Computed values

isolated slab with 6 metal-atom layers built from bulk ferroelectric Pca21 Hf0.5Zr0.5O2 in the (010) orientation, polar c axis, alternating Hf and Zr planes, under +1.5% biaxial strain, clean surfaces by HSE06 on r²SCAN+rVV10 geometries (remark: not checked against measurements) -> energy of the equally strained crystal that it was cut from relative to the bulk monoclinic (P21/c) phase without strain 84.8 meV per cation
isolated slab with 8 metal-atom layers built from bulk ferroelectric Pca21 HfO2 in the (011) orientation, c as the polar axis, biaxial strain of -3%, OH⁻/H⁺ adsorbed on the positive/negative polar surfaces, 1 each per 35 Å² by r²SCAN+rVV10 (remark: not checked against measurements) -> energy of the equally strained crystal that it was cut from relative to the bulk monoclinic (P21/c) phase without strain 125.4 meV per cation
free-standing ZrO2 slab (parent phase: tetragonal P42/nmc, orientation: (110), cation layers: 6), indices based on a 3.6 × 3.6 × 5.2 Å unit cell, -1.5% in-plane biaxial strain, no adsorbates by LDA on r²SCAN+rVV10 geometries (remark: not checked against measurements) -> energy of the equally strained crystal that it was cut from relative to the bulk monoclinic (P21/c) phase without strain 40.0 meV per cation